Computed values

cubic zinc-blende ZnO with 16.7% of the cations substituted by Li and 16.7% by Ga, stress-free, one quasi-random Zn32Li8Ga8O48 cell by DFT-LDA (remark: not checked against measurements) => lattice constant a 4.451 Å
cubic zinc-blende AlN with 6.25% of the cations substituted by Mg and 2.08% by Mo, stress-free, one quasi-random Al44Mg3MoN48 cell by r2SCAN meta-GGA (remark: not checked against measurements) => lattice constant a 4.398 Å
polar orthorhombic (Pca21) Hf0.25Zr0.75O2 with Mg on 3.12% of the cation sites and compensating vacancies on 1.56% of the O sites, stress-free, one quasi-random Zr24Hf7MgO63 cell by r2SCAN+rVV10 (remark: not checked against measurements) => lattice constant a 5.252 Å, lattice constant b 5.049 Å, lattice constant c 5.085 Å
wurtzite ZnS containing 41.7 at.% magnesium relative to total cations, stress-free, one quasi-random Zn28Mg20S48 cell by r2SCAN meta-GGA (remark: not checked against measurements) => lattice constant a 3.896 Å, lattice constant c 6.346 Å